DFT results

Q: What does HSE06 give for a Si dangling bond (backed by three C) with N in place of the Si near the interface of SiO2 on the polar faces of 4H-SiC (model 2) (depth 0.8 Å in the 4H-SiC, SiO2 on Si-face (0001), interface 1) (remark: one site in one model; this method missed its lab check)?
A: The isotropic N-14 hyperfine coupling constant of the atom with the largest spin density, charge state +1 is 49.9 MHz.

Q: What does B2GP-PLYP-D3(BJ)//ωB97X-D3(BJ) give for the gas-phase dissociative ionization e⁻ + ScCl3(py) → ScCl2(py) + Cl⁺ + 2 e⁻ (py: pyridine) (remark: not checked against measurements)?
A: The thermodynamic energy threshold E_thr at 0 K is 18.25 eV.

Task: estimate the HSE06 result for O on Si's site in diamond cubic Si (space group Fd-3m) (net spin 1 μB at charge +1 and 0 μB at charge 0) (remark: it has rearranged away from the named sites).
Answer: configuration coordinate displacement ΔQ for the +1/0 transition 5.69 amu^½ Å and largest atom displacement on changing charge state, +1/0 0.68 angstrom

Q: What does LAK on r2SCAN geometries give for a Zn atom (bonded to 4 O; 3.48 Å from the defect) at interstitial H (charge -1; as a hydroxyl; nearest metals Zn at 2.2 Å, In at 2.4 Å, Zn at 2.4 Å, Zn at 2.7 Å and Zn at 3.0 Å) in amorphous In-Ga-Zn oxide (In:Ga:Zn = 1:1:2) (remark: such values missed their lab check; a learned potential made the glass; it may ionize in a larger cell; metals trap two of the electrons, and in HSE06 such forms are almost never as stable as charge +1)?
A: The QCC C_Q for Zn-67 is -23.8 MHz.

Q: What does rev-vdW-DF2 give for an ordered monolayer of the sulfonic acid C8H18O3S (R-SO3H → RSO3* + ½ H2, R = octyl) on unmodified rhodium (111) (remark: not checked against measurements; a small difference, which magnifies errors)?
A: The differential reaction energy per molecule from 3.22 to 4.02 molecules/nm² (negative = favorable) is -1.9 eV and the differential reaction energy per molecule from 4.02 to 4.60 molecules/nm² (negative = favorable) is -1.9 eV.

Task: estimate the DD-r2SCAN result for N at the O position (N(O)) in HfZrO4 (space group #7) (O site, 2 Hf + 1 Zr neighbours at a mean 2.11 Å, net moment 1 μB at charge +2 and 0 μB at charge +1, metastable form at charge +1).
Answer: configuration coordinate displacement ΔQ for the +2/+1 transition 2.69 amu^½ Å and largest atom displacement on changing charge state, +2/+1 0.23 angstrom

Task: estimate the HSE06-D3(BJ)//r2SCAN+rVV10 result for the reaction In* + PEt3(g) → In(PEt3)* at a top In atom (originally bonded to 6 F) on InF3(01-12) surface (in-plane supercell area: 1.17 nm2) (remark: not checked against measurements).
Answer: ligand uptake energy (negative = exothermic) -1.72 eV

Q: What does PBEsol ΔSCF on r2SCAN+rVV10 geometries give for a surface O atom (bonded to W of the adsorbate; accepting an H bond from O; 1.2 Å below the adsorbate-free surface's top heavy atom) beside the adsorbed product of the step O-H* + O-W(NtBu)2(NMe2)* → (O)2W(NtBu)2* + HNMe2 (earlier: W(NtBu)2(NMe2)2 binds at O-H and loses NMe2 as HNMe2) on a-InGaZnO4 (6.9 OH/nm²) (adsorbed at an areal density of 0.86/nm²) (remark: its lab check passed, but had no case like this; one small patch, and a learned potential made the glass; the surface is metastable, as it has a lower form; the product may have lower forms)?
A: The O 1s binding energy (referenced to the vacuum level of the adsorbate-free surface, calibrated to one measured line) is 534.79 eV and the XPS chemical shift of O 1s from the substrate component is 0.15 eV.